Relaxed structures from a DFT study of interstitial H near the interface of amorphous SiO2 on monolayer MoS2

They can include metastable forms and reference structures, such as a clean host or a free molecule. Learned potentials proposed many of the starting structures, and made any amorphous part.

A periodic cell (H9Mo16O86S32Si41, net moment 1 μB), relaxed in r2SCAN+rVV10:
184
Lattice="12.6898 0 0 0 10.9897 0 0 0 22.2049" pbc="T T T"
H 9.57 5.014 0.96
S 10.719 5.693 1.187
S 0.898 0.029 1.53
S 4.057 0.029 1.539
S 7.215 0.029 1.533
S 10.403 0.022 1.514
S 11.996 2.747 1.493
S 2.486 2.777 1.531
S 8.806 2.767 1.55
S 0.954 5.527 1.506
S 4.072 5.515 1.549
S 5.641 8.264 1.541
S 8.796 8.285 1.502
S 12.012 8.309 1.511
S 5.646 2.774 1.557
S 7.223 5.501 1.564
S 2.496 8.271 1.559
Mo 12.009 4.602 3.004
Mo 10.404 7.363 3.012
Mo 7.228 1.842 3.109
Mo 0.89 1.861 3.075
Mo 4.057 1.857 3.098
Mo 10.408 1.852 3.072
Mo 2.482 4.604 3.097
Mo 5.634 4.601 3.121
Mo 4.064 7.341 3.105
Mo 7.242 7.349 3.081
Mo 0.885 7.352 3.076
Mo 2.474 10.109 3.101
Mo 5.639 10.1 3.096
Mo 8.812 10.093 3.07
Mo 11.993 10.105 3.079
Mo 8.766 4.561 3.171
S 0.877 0.037 4.648
S 10.394 0.013 4.615
S 11.99 2.802 4.593
S 0.856 5.513 4.622
S 10.413 5.518 4.554
S 2.461 8.266 4.649
S 5.662 8.259 4.638
S 8.838 8.252 4.614
S 11.967 8.254 4.619
S 4.055 0.034 4.653
S 7.233 0.005 4.653
S 8.823 2.728 4.681
S 2.463 2.77 4.651
S 5.641 2.76 4.669
S 4.046 5.517 4.673
S 7.211 5.531 4.687
H 4.851 8.741 6.865
O 11.14 1.373 7.113
H 11.711 6.669 7.138
O 4.59 9.517 7.373
H 10.755 0.569 7.479
O 10.953 3.97 7.665
H 10.22 8.361 7.71
O 10.986 6.647 7.772
O 9.681 9.17 7.761
O 0.617 2.75 7.917
Si 11.676 2.574 8.042
O 7.176 9.865 8.012
Si 5.633 10.09 8.463
Si 10.805 5.268 8.633
O 5.251 0.652 8.688
Si 8.4 9.087 8.743
O 3.081 2.155 8.861
O 7.999 7.561 9.102
Si 1.528 2.344 9.209
O 9.312 5.303 9.245
O 5.496 3.126 9.444
Si 4.54 1.834 9.508
O 6.592 5.413 9.483
O 11.368 2.249 9.621
O 11.97 5.146 9.749
O 0.901 0.925 9.763
Si 8.014 6.115 9.792
O 5.519 9.313 9.875
O 8.711 9.815 10.151
Si 5.516 4.505 10.277
O 4.026 5.116 10.253
O 1.287 3.474 10.366
O 1.626 6.069 10.436
O 11.171 10.751 10.414
Si 12.118 1.073 10.455
Si 0.556 4.883 10.698
O 3.689 7.637 10.691
Si 3.117 6.188 11.037
O 9.092 1.23 11.14
O 4.382 1.541 11.094
Si 4.514 8.943 11.064
Si 9.677 10.698 11.059
O 3.439 10.13 11.303
O 8.089 6.08 11.412
O 5.849 4.363 11.866
O 12.411 1.476 12
O 10.534 5.98 11.993
Si 3.722 0.502 12.136
O 9.116 3.664 12.186
O 0.157 4.994 12.284
O 6.955 2.133 12.411
Si 8.579 2.145 12.378
Si 9.119 5.289 12.364
O 5.428 8.74 12.393
O 0.714 10.078 12.507
O 9.72 10.098 12.572
O 2.34 1.141 12.67
O 3.1 5.956 12.652
O 12.504 7.611 12.743
Si 0.81 0.67 12.886
Si 11.861 6.136 12.902
Si 6.036 3.296 13.059
O 4.753 0.092 13.325
Si 0.669 8.773 13.457
O 7.285 10.332 13.527
Si 5.761 9.826 13.556
O 9.04 1.343 13.732
O 4.632 2.786 13.698
O 2.189 8.226 13.685
Si 8.835 10.709 13.8
O 8.845 5.599 13.917
Si 2.752 6.739 14.026
O 6.855 3.902 14.331
O 0.413 0.877 14.43
O 11.386 6.002 14.45
O 1.571 6.013 14.897
O 4.115 6.838 14.912
O 0.033 9.275 14.878
O 5.513 9.115 14.975
Si 9.881 6.048 15.069
Si 4.035 2.85 15.211
O 2.788 3.842 15.216
O 9.331 10.099 15.194
O 9.301 7.483 15.534
Si 0.247 10.73 15.572
O 3.543 1.401 15.72
Si 4.788 7.969 15.85
Si 6.742 3.675 15.933
Si 1.773 4.822 15.985
O 5.166 3.428 16.23
O 9.9 5.003 16.302
Si 9.219 8.91 16.279
O 7.576 2.354 16.402
O 1.609 10.706 16.438
O 11.731 0.21 16.495
O 0.476 3.946 16.46
O 3.632 8.689 16.724
O 7.343 4.917 16.794
Si 2.648 0.842 16.945
O 5.897 7.396 16.905
O 7.829 9.141 17.108
O 2.415 5.442 17.346
O 10.491 8.921 17.258
Si 8.821 4.916 17.506
O 9.577 1.114 17.587
O 1.859 2.05 17.668
Si 8.336 2.104 17.826
Si 0.581 3.048 17.836
Si 11.134 0.829 17.854
O 3.614 0.09 17.996
Si 6.639 8.41 17.956
Si 3.825 9.477 18.13
O 11.946 2.197 18.189
O 8.932 3.533 18.336
O 9.134 6.162 18.461
O 5.415 9.336 18.536
O 12.638 8.512 18.73
Si 11.121 9.088 18.735
H 6.746 0.814 18.775
Si 2.081 5.249 18.939
O 7.318 1.564 18.958
O 0.944 4.075 19.035
O 11.227 10.693 19.031
O 2.694 8.893 19.122
O 7.371 7.818 19.272
H 3.914 4.1 19.516
O 1.512 6.603 19.577
Si 8.848 7.227 19.643
Si 1.292 8.201 19.6
O 10.075 8.3 19.713
O 3.42 4.882 19.768
O 8.77 6.522 21.093
O 0.933 8.758 21.07
H 7.912 6.203 21.392
H 1.62 8.712 21.747

A periodic cell (H9Mo16O86S32Si41, net moment 1 μB), relaxed in r2SCAN+rVV10:
184
Lattice="12.6898 0 0 0 10.9897 0 0 0 22.2049" pbc="T T T"
H 9.631 2.257 0.964
S 8.47 2.93 1.167
S 0.827 0.016 1.55
S 3.981 0.016 1.518
S 10.361 0.007 1.536
S 2.4 2.769 1.527
S 5.529 2.767 1.485
S 11.943 2.756 1.539
S 0.838 5.519 1.527
S 3.985 5.515 1.518
S 10.379 5.526 1.489
S 7.141 5.551 1.487
S 5.574 8.262 1.514
S 8.766 8.269 1.507
S 11.937 8.257 1.536
S 7.165 10.98 1.482
S 2.421 8.261 1.562
Mo 7.161 1.845 2.992
Mo 8.761 4.605 2.991
Mo 0.841 1.85 3.101
Mo 3.994 1.852 3.069
Mo 2.417 4.596 3.089
Mo 5.584 4.594 3.052
Mo 11.934 4.601 3.068
Mo 0.828 7.338 3.096
Mo 4.007 7.336 3.086
Mo 7.178 7.35 3.055
Mo 10.342 7.338 3.066
Mo 2.417 10.098 3.101
Mo 5.582 10.1 3.062
Mo 8.752 10.087 3.06
Mo 11.935 10.075 3.102
Mo 10.403 1.81 3.153
S 8.756 2.765 4.544
S 4.012 0.034 4.633
S 7.173 0.044 4.596
S 5.614 2.757 4.599
S 0.821 5.506 4.646
S 4.019 5.501 4.635
S 7.195 5.496 4.59
S 10.319 5.492 4.596
S 5.606 8.26 4.614
S 8.751 8.255 4.621
S 0.829 0.016 4.662
S 2.432 2.765 4.65
S 11.96 2.788 4.651
S 11.921 8.237 4.651
S 2.423 8.256 4.651
S 10.331 10.962 4.651
H 4.865 8.772 6.841
O 11.139 1.356 7.14
H 11.809 6.698 7.222
O 4.613 9.542 7.361
H 10.797 0.538 7.515
O 10.977 3.959 7.675
H 10.241 8.351 7.706
O 11.026 6.639 7.78
O 9.708 9.164 7.759
O 0.638 2.731 7.926
O 7.201 9.862 8.006
Si 11.696 2.56 8.054
Si 5.659 10.092 8.459
Si 10.834 5.259 8.638
O 5.288 0.655 8.702
Si 8.425 9.085 8.739
O 3.105 2.144 8.869
O 8.025 7.56 9.1
Si 1.552 2.333 9.217
O 9.337 5.303 9.239
O 5.516 3.133 9.443
Si 4.568 1.836 9.515
O 6.618 5.415 9.486
O 11.395 2.247 9.637
O 0.925 0.916 9.777
O 11.996 5.136 9.756
Si 8.04 6.115 9.791
O 5.538 9.299 9.862
O 8.733 9.818 10.146
Si 5.541 4.51 10.281
O 4.053 5.126 10.258
O 1.315 3.467 10.372
O 1.649 6.063 10.443
O 11.194 10.747 10.42
Si 12.142 1.068 10.468
Si 0.582 4.874 10.707
O 3.697 7.645 10.697
Si 3.139 6.191 11.044
O 9.115 1.23 11.14
O 4.415 1.551 11.103
Si 4.536 8.945 11.059
Si 9.697 10.697 11.059
O 3.47 10.141 11.293
O 8.12 6.08 11.41
O 5.873 4.364 11.87
O 12.432 1.471 12.012
O 10.564 5.981 11.997
Si 3.75 0.508 12.137
O 9.144 3.664 12.186
O 0.183 4.989 12.292
O 6.981 2.135 12.411
Si 8.605 2.145 12.378
Si 9.148 5.289 12.365
O 5.452 8.744 12.387
O 0.745 10.077 12.513
O 9.738 10.094 12.57
O 2.367 1.146 12.665
O 3.127 5.959 12.659
O 12.537 7.608 12.752
Si 0.841 0.669 12.892
Si 11.889 6.135 12.908
Si 6.061 3.296 13.062
O 4.772 0.089 13.33
Si 0.699 8.773 13.465
O 7.305 10.336 13.524
Si 5.783 9.825 13.555
O 9.065 1.343 13.732
O 4.657 2.784 13.702
O 2.22 8.229 13.693
Si 8.855 10.709 13.799
O 8.87 5.6 13.916
Si 2.781 6.741 14.034
O 6.88 3.899 14.335
O 0.455 0.878 14.438
O 11.41 6.003 14.455
O 1.597 6.017 14.902
O 4.142 6.837 14.922
O 0.062 9.278 14.884
O 5.542 9.109 14.973
Si 9.903 6.048 15.071
Si 4.058 2.849 15.213
O 2.815 3.847 15.219
O 9.347 10.098 15.193
O 9.322 7.481 15.537
Si 0.275 10.732 15.579
O 3.559 1.4 15.721
Si 6.765 3.671 15.937
Si 4.818 7.969 15.857
Si 1.8 4.825 15.989
O 5.19 3.422 16.235
O 9.92 5 16.301
Si 9.242 8.91 16.279
O 7.6 2.353 16.411
O 11.75 0.222 16.487
O 0.504 3.948 16.464
O 1.628 10.708 16.459
O 3.662 8.694 16.73
O 7.363 4.916 16.796
O 5.926 7.398 16.914
Si 2.673 0.845 16.954
O 7.857 9.141 17.117
O 10.523 8.929 17.246
O 2.442 5.446 17.35
Si 8.843 4.919 17.507
O 9.603 1.119 17.596
O 1.89 2.057 17.678
Si 8.362 2.108 17.834
Si 0.61 3.053 17.841
Si 11.162 0.835 17.852
O 3.646 0.094 18.001
Si 6.669 8.41 17.968
Si 3.853 9.481 18.138
O 11.974 2.202 18.191
O 8.954 3.539 18.342
O 9.154 6.169 18.453
O 5.442 9.336 18.546
O 12.669 8.511 18.709
Si 11.154 9.092 18.723
H 6.777 0.815 18.789
Si 2.107 5.255 18.944
O 7.348 1.567 18.97
O 0.969 4.083 19.04
O 11.265 10.696 19.024
O 2.719 8.9 19.128
O 7.402 7.819 19.284
H 3.942 4.105 19.512
O 1.542 6.61 19.583
Si 8.884 7.232 19.645
Si 1.314 8.207 19.597
O 10.105 8.313 19.701
O 3.446 4.885 19.771
O 8.853 6.537 21.096
O 0.928 8.769 21.057
H 8.06 6.069 21.375
H 1.592 8.71 21.755

A periodic cell (H9Mo16O86S32Si41, charge +1), relaxed in r2SCAN+rVV10:
184
Lattice="12.6898 0 0 0 10.9897 0 0 0 22.2049" pbc="T T T"
H 9.389 4.93 1.151
S 10.608 5.631 1.385
S 0.939 0.037 1.549
S 7.249 0.035 1.537
S 10.447 0.033 1.523
S 8.849 2.735 1.513
S 2.519 2.787 1.546
S 5.67 2.781 1.54
S 12.047 2.763 1.512
S 0.966 5.538 1.531
S 7.213 5.544 1.531
S 5.67 8.287 1.548
S 8.84 8.309 1.513
S 12.042 8.307 1.534
S 4.091 0.035 1.556
S 4.092 5.534 1.555
S 2.527 8.281 1.583
Mo 8.862 4.615 3.038
Mo 0.93 1.87 3.095
Mo 4.097 1.869 3.105
Mo 7.265 1.869 3.088
Mo 10.447 1.87 3.076
Mo 2.516 4.613 3.11
Mo 5.676 4.608 3.102
Mo 12.043 4.604 3.051
Mo 0.917 7.362 3.103
Mo 4.106 7.357 3.122
Mo 7.276 7.369 3.08
Mo 10.429 7.389 3.057
Mo 2.512 10.119 3.125
Mo 5.679 10.115 3.112
Mo 8.85 10.115 3.081
Mo 12.03 10.119 3.094
S 10.429 0.038 4.628
S 8.863 2.806 4.624
S 12.026 2.803 4.622
S 7.297 5.521 4.627
S 10.441 5.534 4.582
S 8.859 8.279 4.635
S 12.006 8.28 4.647
S 0.914 0.047 4.67
S 4.099 0.049 4.673
S 7.276 0.045 4.656
S 2.509 2.781 4.667
S 5.69 2.78 4.662
S 0.904 5.521 4.65
S 4.102 5.522 4.675
S 2.503 8.274 4.672
S 5.707 8.274 4.659
O 11.102 1.424 7.1
H 4.498 8.525 7.3
O 4.522 9.482 7.383
H 10.743 0.621 7.493
O 10.953 4.011 7.662
H 11.979 6.923 7.702
H 10.163 8.325 7.69
O 9.611 9.127 7.689
O 11.054 6.697 7.843
O 0.605 2.768 7.91
Si 11.664 2.61 8.048
O 7.124 9.845 7.969
Si 5.591 10.08 8.452
O 5.224 0.652 8.617
Si 10.809 5.291 8.659
Si 8.352 9.079 8.71
O 3.064 2.153 8.835
O 7.952 7.561 9.098
Si 1.516 2.343 9.203
O 9.295 5.323 9.202
O 5.486 3.11 9.423
Si 4.525 1.821 9.478
O 6.581 5.396 9.473
O 11.354 2.262 9.615
O 0.877 0.922 9.735
O 11.971 5.135 9.767
Si 7.994 6.113 9.787
O 5.502 9.32 9.869
O 8.691 9.834 10.091
O 4.016 5.094 10.239
Si 5.508 4.484 10.269
Si 12.099 1.072 10.442
O 1.283 3.461 10.37
O 1.624 6.057 10.431
O 11.147 10.755 10.377
Si 0.559 4.87 10.718
O 3.698 7.616 10.65
Si 3.119 6.175 11.028
Si 9.652 10.698 11.026
O 9.072 1.231 11.117
O 4.375 1.5 11.055
Si 4.5 8.928 11.061
O 3.413 10.102 11.296
O 8.089 6.068 11.402
O 5.841 4.345 11.855
O 12.395 1.465 11.985
O 10.533 5.958 11.993
Si 3.706 0.483 12.115
O 9.103 3.653 12.177
O 0.161 4.985 12.298
O 6.943 2.12 12.408
Si 8.567 2.133 12.368
Si 9.114 5.275 12.364
O 5.414 8.724 12.386
O 0.697 10.069 12.493
O 9.69 10.079 12.529
O 2.326 1.135 12.636
O 3.107 5.957 12.641
O 12.492 7.601 12.74
Si 0.799 0.66 12.871
Si 11.854 6.126 12.91
Si 6.027 3.285 13.056
O 4.739 0.081 13.303
Si 0.659 8.766 13.448
Si 5.745 9.817 13.547
O 7.27 10.317 13.517
O 9.037 1.322 13.711
O 4.62 2.776 13.688
O 2.182 8.221 13.667
Si 8.824 10.688 13.776
O 8.837 5.588 13.914
Si 2.746 6.737 14.015
O 6.843 3.897 14.326
O 0.414 0.871 14.417
O 11.375 5.993 14.455
O 1.559 6.008 14.875
O 4.102 6.833 14.909
O 0.029 9.27 14.87
O 5.489 9.115 14.969
Si 9.869 6.033 15.072
Si 4.022 2.844 15.2
O 2.775 3.836 15.201
O 9.334 10.072 15.163
O 9.286 7.463 15.544
Si 0.241 10.726 15.562
O 3.53 1.394 15.71
Si 4.775 7.964 15.846
Si 6.727 3.669 15.928
Si 1.758 4.818 15.965
O 5.15 3.424 16.223
O 9.886 4.987 16.304
Si 9.213 8.901 16.265
O 7.558 2.346 16.397
O 0.464 3.943 16.446
O 1.596 10.702 16.438
O 11.72 0.208 16.479
O 3.619 8.678 16.729
O 7.328 4.908 16.796
Si 2.637 0.84 16.939
O 5.892 7.397 16.897
O 7.827 9.145 17.098
O 10.486 8.915 17.249
O 2.4 5.446 17.324
Si 8.807 4.899 17.507
O 9.567 1.107 17.576
O 1.851 2.051 17.662
Si 11.125 0.829 17.837
Si 8.32 2.089 17.817
Si 0.571 3.047 17.822
Si 6.635 8.414 17.943
O 3.604 0.088 17.992
Si 3.82 9.477 18.125
O 11.936 2.196 18.179
O 8.91 3.517 18.34
O 9.126 6.136 18.476
O 5.411 9.336 18.532
H 6.703 0.816 18.731
O 12.63 8.505 18.744
Si 11.117 9.089 18.722
O 7.306 1.532 18.947
Si 2.072 5.248 18.915
O 0.931 4.079 19.021
O 11.224 10.693 19.018
O 2.694 8.897 19.133
O 7.37 7.817 19.259
H 3.971 4.17 19.374
O 1.51 6.597 19.577
Si 8.847 7.231 19.629
Si 1.293 8.195 19.594
O 3.42 4.87 19.732
O 10.074 8.301 19.711
O 8.759 6.551 21.103
O 0.956 8.74 21.084
H 7.913 6.134 21.298
H 1.712 8.837 21.672

A periodic cell (H9Mo16O86S32Si41, charge +1), relaxed in r2SCAN+rVV10:
184
Lattice="12.6898 0 0 0 10.9897 0 0 0 22.2049" pbc="T T T"
H 12 3.995 1.173
S 11.999 2.577 1.392
S 7.221 0 1.546
S 2.508 2.763 1.527
S 5.651 2.753 1.55
S 8.795 2.751 1.521
S 0.941 5.541 1.526
S 10.369 5.533 1.518
S 8.81 8.256 1.539
S 11.992 8.255 1.535
S 0.918 10.972 1.536
S 10.387 10.966 1.521
S 4.071 0.001 1.554
S 4.076 5.503 1.558
S 7.222 5.492 1.553
S 5.648 8.246 1.558
S 2.507 8.252 1.582
Mo 11.996 4.593 3.042
Mo 0.917 1.839 3.063
Mo 4.068 1.838 3.101
Mo 7.236 1.833 3.1
Mo 10.388 1.832 3.058
Mo 2.482 4.584 3.101
Mo 5.65 4.576 3.116
Mo 8.826 4.576 3.088
Mo 0.889 7.344 3.099
Mo 4.076 7.325 3.126
Mo 7.242 7.328 3.101
Mo 10.405 7.342 3.087
Mo 2.487 10.088 3.12
Mo 5.649 10.079 3.118
Mo 8.812 10.073 3.096
Mo 11.994 10.086 3.086
S 10.398 0.01 4.625
S 8.839 2.745 4.647
S 11.995 2.765 4.574
S 0.866 5.495 4.636
S 10.427 5.495 4.625
S 0.883 0.029 4.653
S 4.066 0.02 4.672
S 7.24 0.007 4.668
S 2.469 2.749 4.652
S 5.654 2.743 4.669
S 4.062 5.487 4.676
S 7.251 5.492 4.661
S 2.474 8.25 4.675
S 5.67 8.24 4.669
S 8.824 8.243 4.657
S 11.987 8.259 4.652
O 11.126 1.425 7.089
H 4.538 8.532 7.286
O 4.539 9.487 7.388
H 10.749 0.63 7.481
O 10.969 4.015 7.654
H 11.996 6.932 7.715
H 10.181 8.337 7.686
O 9.63 9.139 7.689
O 11.07 6.701 7.841
O 0.621 2.774 7.903
Si 11.68 2.613 8.039
O 7.141 9.853 7.969
Si 5.609 10.089 8.454
O 5.24 0.661 8.614
Si 10.823 5.294 8.654
Si 8.37 9.086 8.708
O 3.079 2.159 8.829
O 7.973 7.566 9.09
Si 1.53 2.35 9.197
O 9.308 5.324 9.195
O 5.498 3.12 9.415
Si 4.54 1.831 9.473
O 6.594 5.406 9.466
O 11.366 2.265 9.605
O 0.891 0.93 9.728
O 11.985 5.138 9.762
Si 8.01 6.118 9.78
O 5.523 9.333 9.874
O 8.707 9.838 10.092
O 4.029 5.106 10.232
Si 5.52 4.495 10.262
Si 12.113 1.079 10.435
O 1.298 3.469 10.364
O 1.636 6.066 10.424
O 11.162 10.761 10.375
O 3.711 7.628 10.64
Si 0.573 4.877 10.714
O 4.39 1.51 11.05
Si 3.132 6.187 11.02
Si 9.667 10.705 11.025
O 9.087 1.238 11.112
Si 4.513 8.937 11.058
O 3.426 10.113 11.289
O 8.105 6.074 11.395
O 5.853 4.355 11.847
O 12.409 1.476 11.977
O 10.549 5.966 11.988
Si 3.719 0.493 12.109
O 9.119 3.661 12.172
O 0.176 4.995 12.294
O 6.956 2.13 12.399
Si 8.58 2.142 12.362
Si 9.129 5.283 12.359
O 5.42 8.729 12.387
O 0.709 10.08 12.486
O 9.705 10.088 12.528
O 2.339 1.147 12.627
O 3.122 5.973 12.634
O 12.507 7.611 12.735
Si 0.813 0.672 12.864
Si 11.869 6.136 12.905
Si 6.039 3.294 13.048
O 4.751 0.09 13.298
Si 0.671 8.778 13.442
Si 5.756 9.826 13.544
O 7.282 10.325 13.506
O 9.046 1.331 13.707
O 4.633 2.785 13.681
O 2.195 8.236 13.662
Si 8.834 10.698 13.771
O 8.852 5.597 13.909
Si 2.76 6.751 14.009
O 6.855 3.907 14.318
O 0.43 0.884 14.409
O 11.389 6.003 14.451
O 1.574 6.021 14.868
O 4.116 6.848 14.904
O 0.04 9.285 14.863
O 5.504 9.129 14.969
Si 9.882 6.044 15.067
Si 4.034 2.854 15.193
O 2.787 3.848 15.193
O 9.339 10.085 15.161
O 9.299 7.475 15.537
Si 0.252 10.741 15.554
O 3.541 1.405 15.704
Si 4.788 7.977 15.844
Si 6.738 3.681 15.92
Si 1.773 4.831 15.956
O 5.162 3.436 16.215
O 9.898 5 16.301
Si 9.225 8.912 16.261
O 7.569 2.359 16.391
O 0.477 3.958 16.439
O 1.604 10.716 16.435
O 11.729 0.229 16.466
O 3.63 8.691 16.725
O 7.339 4.922 16.785
Si 2.648 0.853 16.934
O 5.902 7.409 16.897
O 7.841 9.151 17.099
O 10.504 8.931 17.236
O 2.414 5.458 17.317
Si 8.816 4.915 17.501
O 9.577 1.124 17.571
O 1.863 2.066 17.656
Si 11.137 0.846 17.827
Si 8.33 2.104 17.811
Si 0.583 3.062 17.814
Si 6.647 8.424 17.944
O 3.614 0.101 17.988
Si 3.831 9.49 18.122
O 11.947 2.212 18.172
O 8.917 3.534 18.336
O 9.128 6.154 18.468
O 5.421 9.35 18.528
H 6.722 0.822 18.73
O 12.639 8.519 18.741
Si 11.126 9.106 18.713
O 7.316 1.547 18.942
Si 2.085 5.262 18.907
O 0.943 4.093 19.015
O 11.24 10.711 19.008
O 2.703 8.91 19.129
O 7.378 7.829 19.262
H 3.991 4.195 19.362
O 1.521 6.61 19.57
Si 8.858 7.246 19.628
Si 1.302 8.208 19.589
O 3.43 4.883 19.727
O 10.075 8.329 19.697
O 8.812 6.577 21.103
O 0.965 8.748 21.082
H 8.067 5.998 21.286
H 1.722 8.83 21.672

A periodic cell (H9Mo16O86S32Si41, charge +1), relaxed in r2SCAN+rVV10:
184
Lattice="12.6898 0 0 0 10.9897 0 0 0 22.2049" pbc="T T T"
H 11.979 2.778 0.265
S 0.88 0.006 1.534
S 4.041 0.022 1.544
S 7.194 0.02 1.536
S 10.369 -0.001 1.52
S 2.477 2.782 1.532
S 5.623 2.774 1.539
S 8.771 2.77 1.524
S 7.202 5.509 1.546
S 10.37 5.544 1.523
S 0.886 5.552 1.531
S 5.62 8.264 1.544
S 8.787 8.272 1.53
S 11.965 8.272 1.542
S 11.972 2.778 1.622
S 4.041 5.519 1.552
S 2.475 8.267 1.576
Mo 0.912 1.835 3.082
Mo 10.339 1.829 3.075
Mo 4.044 1.859 3.095
Mo 7.205 1.855 3.093
Mo 2.449 4.606 3.103
Mo 5.623 4.595 3.106
Mo 8.804 4.598 3.089
Mo 11.969 4.665 3.075
Mo 4.05 7.344 3.116
Mo 7.214 7.348 3.089
Mo 0.867 7.361 3.103
Mo 10.371 7.36 3.089
Mo 2.457 10.105 3.111
Mo 5.621 10.097 3.103
Mo 8.786 10.089 3.085
Mo 11.967 10.105 3.091
S 10.361 0.012 4.633
S 11.967 2.785 4.578
S 10.379 5.531 4.647
S 0.864 0.031 4.662
S 4.042 0.037 4.66
S 7.209 0.024 4.655
S 2.458 2.768 4.659
S 5.627 2.764 4.662
S 8.796 2.764 4.652
S 0.858 5.531 4.66
S 4.039 5.51 4.668
S 7.22 5.515 4.652
S 2.456 8.271 4.669
S 5.642 8.261 4.656
S 8.787 8.266 4.65
S 11.958 8.277 4.654
O 11.134 1.419 7.085
H 4.545 8.547 7.25
O 4.537 9.499 7.377
H 10.743 0.631 7.479
O 10.968 4.012 7.652
H 11.995 6.923 7.701
H 10.183 8.34 7.684
O 9.629 9.139 7.685
O 11.07 6.698 7.842
O 0.621 2.774 7.902
Si 11.681 2.61 8.035
O 7.139 9.851 7.965
Si 5.607 10.089 8.448
O 5.242 0.66 8.619
Si 10.822 5.29 8.652
Si 8.369 9.084 8.704
O 3.079 2.158 8.829
O 7.973 7.565 9.088
Si 1.53 2.347 9.196
O 9.306 5.322 9.194
O 5.497 3.121 9.416
Si 4.54 1.831 9.474
O 6.593 5.406 9.465
O 11.365 2.261 9.601
O 0.89 0.926 9.725
O 11.982 5.132 9.762
Si 8.009 6.117 9.778
O 5.516 9.324 9.863
O 8.704 9.837 10.089
O 4.027 5.106 10.232
Si 5.519 4.495 10.262
Si 12.111 1.075 10.431
O 1.296 3.464 10.364
O 1.633 6.061 10.424
O 11.16 10.757 10.372
O 3.702 7.627 10.646
Si 0.571 4.872 10.713
Si 3.128 6.184 11.021
Si 9.665 10.703 11.021
O 9.086 1.236 11.11
O 4.388 1.514 11.052
Si 4.51 8.936 11.054
O 3.427 10.115 11.285
O 8.104 6.074 11.392
O 5.852 4.356 11.847
O 12.407 1.472 11.973
O 10.547 5.966 11.985
Si 3.718 0.494 12.108
O 9.118 3.66 12.17
O 0.173 4.99 12.293
O 6.956 2.13 12.399
Si 8.58 2.141 12.359
Si 9.128 5.283 12.356
O 5.421 8.732 12.381
O 0.711 10.076 12.484
O 9.702 10.086 12.525
O 2.338 1.145 12.629
O 3.116 5.966 12.635
O 12.508 7.607 12.732
Si 0.811 0.668 12.861
Si 11.867 6.133 12.903
Si 6.039 3.294 13.047
O 4.749 0.09 13.297
Si 0.671 8.774 13.44
Si 5.755 9.825 13.54
O 7.28 10.325 13.507
O 9.046 1.33 13.704
O 4.633 2.785 13.682
O 2.193 8.231 13.664
Si 8.833 10.697 13.768
O 8.851 5.597 13.906
Si 2.758 6.746 14.01
O 6.855 3.907 14.317
O 0.424 0.881 14.406
O 11.388 6.003 14.448
O 1.573 6.016 14.873
O 4.115 6.842 14.903
O 0.036 9.28 14.86
O 5.5 9.125 14.963
Si 9.881 6.043 15.064
Si 4.035 2.852 15.194
O 2.78 3.837 15.194
O 9.339 10.084 15.158
O 9.298 7.473 15.537
Si 0.255 10.736 15.55
O 3.551 1.402 15.71
Si 4.787 7.973 15.84
Si 6.737 3.683 15.919
Si 1.771 4.824 15.958
O 5.16 3.442 16.215
O 9.898 4.998 16.298
Si 9.222 8.911 16.258
O 7.564 2.358 16.39
O 0.473 3.954 16.444
O 1.613 10.708 16.421
O 11.739 0.225 16.473
O 3.629 8.684 16.724
O 7.34 4.921 16.787
Si 2.651 0.844 16.931
O 5.903 7.405 16.891
O 7.838 9.152 17.095
O 10.5 8.934 17.235
O 2.416 5.445 17.321
Si 8.818 4.913 17.5
O 9.579 1.123 17.559
O 1.857 2.053 17.651
Si 11.136 0.843 17.826
Si 8.331 2.102 17.807
Si 0.583 3.054 17.815
Si 6.646 8.42 17.94
O 3.609 0.092 17.99
Si 3.829 9.481 18.122
O 11.945 2.209 18.182
O 8.92 3.53 18.332
O 9.134 6.149 18.469
O 5.419 9.342 18.527
H 6.728 0.817 18.732
O 12.639 8.527 18.73
Si 11.123 9.106 18.711
O 7.324 1.541 18.942
Si 2.082 5.257 18.91
O 0.946 4.08 19.021
O 11.231 10.711 19.011
O 2.701 8.897 19.127
O 7.379 7.824 19.256
H 4.003 4.216 19.366
O 1.504 6.603 19.563
Si 8.859 7.242 19.627
Si 1.296 8.204 19.585
O 3.425 4.888 19.737
O 10.077 8.324 19.695
O 8.81 6.576 21.101
O 0.949 8.743 21.074
H 8.046 6.028 21.303
H 1.685 8.757 21.695
